DFT results

According to PBE0-D3(BJ)//ωB97X-D3(BJ), the gas-phase dissociation NiF(dmap) → Ni(dmap) + F (dmap: 1-dimethylamino-2-propoxo) (remark: not checked against measurements) has a dissociation energy at 0 K of 5.27 eV.
At the PBE0-D3(BJ)//ωB97X-D3(BJ) level, the gas-phase dissociation GeClBr3 → GeBr3 + Cl (remark: not checked against measurements) shows a dissociation energy at 0 K of 3.57 eV.
According to ωB97M-V//ωB97X-D3(BJ), the gas-phase dissociation Te(SiMe3)F → Te(SiMe3) + F (remark: not checked against measurements) has a dissociation energy at 0 K of 3.40 eV.
According to ωB97M-V//ωB97X-D3(BJ), the gas-phase dissociation SnCl3(NSi2H6) → SnCl2(NSi2H6) + Cl (remark: not checked against measurements) has a dissociation energy at 0 K of 3.64 eV.
At the ωB97M-V//ωB97X-D3(BJ) level, B2Br4(g) dissociating to BBr2(g) + BBr2(g) (parent molecule: diboron tetrabromide) (remark: not checked against measurements) shows a dissociation energy at 0 K of 4.44 eV.
According to CCSD(T)//ωB97X-D3(BJ), the gas-phase bond fission of FeF(CO)2 yielding Fe(CO)2 + F (remark: not checked against measurements; a ground state's spin is unsure; spin-contaminated) has a dissociation energy at 0 K of 4.90 eV.
At the ωB97M-V//ωB97X-D3(BJ) level, the gas-phase dissociation n-C6H14 → CH3CH2CHCH2CH2CH3 + H (parent molecule: hexane) (remark: not checked against measurements) shows a dissociation energy at 0 K of 4.17 eV.
According to B2GP-PLYP-D3(BJ)//ωB97X-D3(BJ), the gas-phase dissociation ZrCl4(NMe3) → ZrCl3(NMe3) + Cl (remark: not checked against measurements) has a dissociation energy at 0 K of 4.76 eV.